DFT results

Task: estimate the r2SCAN meta-GGA result for CdHgS$_2$ (space group R3m, #160).
Answer: m$_e$* 0.06 mₑ

Task: estimate the MS-PBEl result for CeSnO4 (space group P4/mmm) (1 + 1 superlattice).
Answer: m$_e$* 0.30 mₑ

Task: estimate the r2SCAN meta-GGA result for Ag2Au2SnGeO4 (space group P-1) (2 + 2 superlattice).
Answer: m$_e$* 0.59 mₑ

Task: estimate the DFT (PBEsol) result for Al$_2$SeS (space group Cmme, #67) (2:2 superlattice) (remark: doubtful: the gap is so narrow that the bands may be inverted).
Answer: m$_e$* 0.34 mₑ

Q: What does DFT (PBEsol) give for RbZnAs (space group P6$_3$/mmc, #194) (remark: doubtful: the gap is so narrow that the bands may be inverted)?
A: The m$_e$* is 0.04 mₑ.

Q: What does HSE06 hybrid DFT give for hafnium oxide (space group Pmn2$_1$, #31)?
A: The m$_e$* is 1.05 mₑ.

Q: What does HSE06 hybrid DFT give for BaSrMg$_2$O$_8$ (space group C2, #5) (2:2 superlattice)?
A: The m$_e$* is 1.29 mₑ.

Q: What does DFT-LDA give for Li$_2$TaNbFe$_2$Sn$_2$ (space group Pmn2$_1$, #31) (2:2 superlattice) (remark: doubtful)?
A: The m$_e$* is 0.48 mₑ.

Task: estimate the r2SCAN+rVV10 result for BaSrAt$_4$ (space group P$\bar{3}$m1, #164) (1:1 superlattice).
Answer: m$_e$* 0.25 mₑ

Q: What does r2SCAN meta-GGA give for Ag4Si2TeSSe4 (space group Cm) (1 + 1 superlattice)?
A: The m$_e$* is 0.19 mₑ.

Task: estimate the HLE16 result for Mg$_2$ZnCdSSe$_3$ (space group Cm, #8) (1:1 superlattice).
Answer: m$_e$* 0.24 mₑ

Q: What does N12 give for BaSrGaNbO$_6$ (space group R$\bar{3}$m, #166) (2:2 superlattice) (remark: doubtful)?
A: The m$_e$* is 1.45 mₑ.

Q: What does DFT (PBEsol) give for HfZrO4 (space group P21) (4 + 4 superlattice) (remark: doubtful)?
A: The m$_e$* is 1.29 mₑ.

Q: What does DFT-LDA give for Y$_2$InGaC$_2$O$_2$ (space group P3m1, #156) (1:1 superlattice)?
A: The m$_e$* is 0.67 mₑ.

Q: What does DFT (PBEsol) give for CsHTe (space group P2$_1$/m, #11) (remark: doubtful)?
A: The m$_e$* is 0.66 mₑ.

Task: estimate the DFT (PBEsol) result for indium(I) bromide (space group Fm$\bar{3}$m, #225).
Answer: m$_e$* 0.22 mₑ